With r²SCAN ΔSCF, we obtain for C on N's site next to C on N's site in wurtzite AlN (P63mc) (charge 0, atom: C with 4 Al at 1.94 to 2.13 Å, part of the defect) (remark: such values missed their lab check; less sure, as charge may have moved towards the hole) a core-level C 1s binding-energy shift (relative to C on N's site at charge -1) of 2.34 eV and a final-state (screening) part of the C 1s shift (relative to C on N's site at charge -1) of -0.65 eV.
With r²SCAN ΔSCF on r²SCAN+rVV10 geometries, we obtain for a C atom (bonded to H and 2 C, and to 3 Mo of the surface) of intact adsorbed MgCp2 on clean Mo(110) surface (coverage = 0.89/nm2) (remark: not checked against measurements; partly dissociated, with a bond stretched by over 18%) a core-level C 1s binding-energy shift (relative to C bonded to H, 2 C and Mg in gaseous MgCp2, after adding the adsorbate-free surface's work function) of -0.39 eV, an initial-state part of the C 1s shift (relative to C bonded to H, 2 C and Mg in gaseous MgCp2, after adding the adsorbate-free surface's work function) of 2.43 eV and a final-state (screening) part of the C 1s shift (relative to C bonded to H, 2 C and Mg in gaseous MgCp2, after adding the adsorbate-free surface's work function) of -2.82 eV.
Calculations on a silicon dopant on an aluminum site paired with a carbon dopant on an oxygen site (Si_Al–C_O) in α-Al2O3 (R-3c) (charge -3, atom: C with 1 Si at 1.70 Å and 3 Al at 1.88 to 1.96 Å, part of the defect) with r²SCAN ΔSCF (remark: such values missed their lab check; less sure, as charge may have moved towards the hole) yield a core-level C 1s binding-energy shift (relative to C on Al's site at charge +1) of -13.67 eV and a final-state (screening) part of the C 1s shift (relative to C on Al's site at charge +1) of -0.72 eV.
With PBEsol ΔSCF on r²SCAN+rVV10 geometries, we obtain for a C atom (in C8H18N2Ni; bonded to H, N and 2 C; one of 2 alike) of the adsorbed product of the step Si-H* + Ni(iPr-amd)2 → Si-Ni(iPr-amd)* + HiPr-amd (iPr-amd = N,N'-diisopropylacetamidinato) on Si(100)-(2×1), with one H on each dimer atom (coverage 0.85 per nm²) (remark: not checked against measurements; the product may have lower forms) a core-level C 1s binding-energy shift (relative to C bonded to 4 H in gaseous CH4) of -0.22 eV.
Calculations on a C atom (bonded to H and 2 C; one of 3 alike) of intact adsorbed pyridine on dried amorphous SiO2 substrate with exposed, strained silicon sites and 1.4 × 10¹⁴ free OH groups per cm² (coverage = 0.69/nm2) with r²SCAN ΔSCF on r²SCAN+rVV10 geometries (remark: not checked against measurements; one small patch, and a learned potential made the glass; the surface is metastable, as it has a lower form; less sure, as electrons probably drifted into a level that the hole pulls down) yield a core-level C 1s binding-energy shift (relative to C bonded to H and 2 C in gaseous pyridine, a mean over 3 such atoms) of 1.18 eV and a final-state (screening) part of the C 1s shift (relative to C bonded to H and 2 C in gaseous pyridine, a mean over 3 such atoms) of -0.73 eV.
Calculations on a C atom (bonded to O and Cr; one of 3 alike) of intact adsorbed Cr(CO)6 on Ru(0001) surface with a 1/4 ML p(2×2) oxygen adlayer in hcp hollow sites (coverage = 0.99/nm2) with r²SCAN ΔSCF on r²SCAN+rVV10 geometries (remark: not checked against measurements; at best metastable, as a reacted form is lower) yield a core-level C 1s binding-energy shift (relative to C bonded to O and Cr in gaseous Cr(CO)6, after adding the adsorbate-free surface's work function) of -2.11 eV, an initial-state part of the C 1s shift (relative to C bonded to O and Cr in gaseous Cr(CO)6, after adding the adsorbate-free surface's work function) of 0.40 eV and a final-state (screening) part of the C 1s shift (relative to C bonded to O and Cr in gaseous Cr(CO)6, after adding the adsorbate-free surface's work function) of -2.51 eV.
With r²SCAN ΔSCF, we obtain for a vacant nitrogen site paired with a carbon dopant on a boron site (Va_N–C_B) in h-BN (P6_3/mmc) (at the measured lattice, charge -2, atom: C with 2 B at 1.48 to 1.55 Å and 1 N at 1.85 Å, part of the defect) (remark: such values missed their lab check) a core-level C 1s binding-energy shift (relative to C on N's site at charge -1) of 1.89 eV, an initial-state part of the C 1s shift (relative to C on N's site at charge -1) of 2.47 eV and a final-state (screening) part of the C 1s shift (relative to C on N's site at charge -1) of -0.58 eV.
With HSE06 ΔSCF on r²SCAN+rVV10 geometries, we obtain for a C atom (in CH3; bonded to 3 H, and to Si of the surface) of reacted AlMe3 (split into C2H6AlCl (with Cl from the slab, on Cl) and CH3 (on Si)) on Si0.5Ge0.5(100)-(2×1), with one Cl on each dimer atom (coverage 0.82 per nm²) (remark: not checked against measurements; one random arrangement of the alloy; other products may be lower) a core-level C 1s binding-energy shift (relative to C bonded to 3 H and Al in gaseous AlMe3) of -0.25 eV.
Calculations on a lanthanum dopant on a zirconium site paired with a carbon dopant on an oxygen site (La_Zr–C_O) in HfZrO4 (hafnium zirconium oxide) (Pc) (polar orthorhombic phase, Hf and Zr in alternate (001) planes, charge +1, on the O site with 2 Hf at 2.13 to 2.25 Å and 2 Zr at 2.13 to 2.26 Å, atom: C with 2 O at 1.50 to 1.52 Å, 2 Hf at 2.15 to 2.38 Å, 1 Zr at 2.47 Å and 1 La at 2.76 Å, part of the defect) with r²SCAN ΔSCF (remark: such values missed their lab check) yield a core-level C 1s binding-energy shift (relative to C on O's site at charge -2) of 5.67 eV, an initial-state part of the C 1s shift (relative to C on O's site at charge -2) of 5.05 eV and a final-state (screening) part of the C 1s shift (relative to C on O's site at charge -2) of 0.62 eV.
With HSE06 ΔSCF on r²SCAN+rVV10 geometries, we obtain for a C atom (bonded to H, 2 C and Pt) of intact adsorbed Pt(MeCp)Me3 on pristine GaAs (110) facet (coverage = 0.74/nm2) (remark: not checked against measurements; partly dissociated, with a bond stretched by over 18%) a core-level C 1s binding-energy shift (relative to C bonded to H, 2 C and Pt in gaseous Pt(MeCp)Me3, 1.42, 1.43 and 2.33 Å from its heavy neighbours) of -1.15 eV.
With RPBE ΔSCF on r²SCAN+rVV10 geometries, we obtain for a C atom (in C11H10Co2O5; bonded to O and Co, and to Co of the surface) of the adsorbed product of the step CCTBA → CO* + C11H10Co2O5* (CCTBA dissociates at its Co-C bond) on bare Co(0001) (coverage 1.19 per nm²) (remark: not checked against measurements; the product may have lower forms) a core-level C 1s binding-energy shift (relative to C bonded to O and Co in gaseous CCTBA, a mean over 6 such atoms, after adding the adsorbate-free surface's work function) of -2.61 eV.
With r²SCAN ΔSCF on r²SCAN+rVV10 geometries, we obtain for a C atom (in C5H7O2, which has no bond to the surface; bonded to O and 2 C; one of 2 alike) of reacted acetylacetone (enol) (split into C5H7O2 (with no bond to the surface) and H (on N)) on NH2/NH-terminated β-Si3N4(10-10) with 4.5 NH2 nm⁻² and 4.5 NH nm⁻² (coverage = 0.76/nm2) (remark: not checked against measurements; other products may be lower) a core-level C 1s binding-energy shift (relative to C bonded to O and 2 C in gaseous Hacac, C-O 1.25 Å, C-C 1.43 to 1.50 Å) of -2.07 eV, an initial-state part of the C 1s shift (relative to C bonded to O and 2 C in gaseous Hacac, C-O 1.25 Å, C-C 1.43 to 1.50 Å) of -0.92 eV and a final-state (screening) part of the C 1s shift (relative to C bonded to O and 2 C in gaseous Hacac, C-O 1.25 Å, C-C 1.43 to 1.50 Å) of -1.15 eV.